Formula	System	Functional	Remark	Shift in bulk-based ionization potential from the bare-slab value (averaged over both surfaces) [eV]
freestanding (100)-oriented antipolar Pbca Hf0.5Zr0.5O2 thin film with a thickness of 6 cation layers	indexed on a 10.0 × 5.2 × 5.1 Å cell, Hf and Zr in alternate planes, with 1 × (O replaced by NH) on each face per 27 Å² cell	r2SCAN+rVV10	not checked against measurements; the bare film is only metastable; sensitive to the arrangement of H	-0.84
a free-standing (100) film of 6 cation layers cut from polar orthorhombic (Pca21) HfO2	polar axis c, with 2 HCl taken up on each face per 25 Å² cell	HSE06 on r2SCAN+rVV10 geometries	not checked against measurements; the bare film is only metastable; sensitive to the arrangement of H	0.78
a free-standing (001) film of 3 cation layers cut from polar orthorhombic (Pca21) ZrO2	polar axis c, with 1 × (OH⁻ added on the positive face and H⁺ added on the negative face) per 27 Å² cell	HSE06 on r2SCAN+rVV10 geometries	not checked against measurements; the bare film is only metastable; sensitive to the arrangement of H	-0.42